DFT results

According to MACE-MPA-0 (machine-learned potential), SrCaPbTiO6 in I-4 (-0.75% biaxial strain in the (001) plane) has an energy relative to the unstrained cell of 1.074 meV/atom and a mean in-plane stress, positive in tension of -1.739 GPa.
At the SevenNet-l3i5 (machine-learned potential) level, Mg3Zn2O5 in R-3m (+3% uniaxial strain along [0001]) shows an energy relative to the unstrained cell of 6.636 meV/atom and a uniaxial stress, positive in tension of 7.348 GPa.
According to MACE-MPA-0 (machine-learned potential), Pt7Ni in P2/m (+1% biaxial strain in the (001) plane) has an energy relative to the unstrained cell of 3.002 meV/atom and a mean in-plane stress, positive in tension of 3.056 GPa.
At the GFN1-xTB (tight binding) level, CoNi$_3$Si$_8$ in #65 (shear strain of +2.25% between the [100] and [001] directions) shows an energy relative to the unstrained cell of 0.201 meV/atom and a shear stress of 0.177 GPa.
At the DFT-PBEsol level, BeNi in Pm-3m (-1.6% biaxial strain in the (001) plane) (remark: doubtful) shows an energy relative to the unstrained cell of 1.442 meV/atom.
At the DFT (r2SCAN) level, ordered NbAs$_{0.75}$P$_{0.25}$ in #5 (ε$_{biax}$ = +0.8% in the (010) plane) shows an energy relative to the unstrained cell of 2.197 meV/atom and a mean in-plane stress, positive in tension of 2.709 GPa.
At the PET-OMat-S (machine-learned potential) level, CuPt-ordered In$_{0.5}$Ga$_{0.5}$Sb in #160 (uniaxially strained by -2% along [11$\bar{2}$0]) shows an energy relative to the unstrained cell of 2.313 meV/atom and a uniaxial stress, positive in tension of -1.101 GPa.
At the GFN1-xTB (tight binding) level, a sheet of MoW3S2Se6 (+1.5% biaxial strain in its plane) shows an energy relative to the unstrained cell of 5.030 meV/atom and a mean in-plane stress, positive in tension of 1.683 N/m.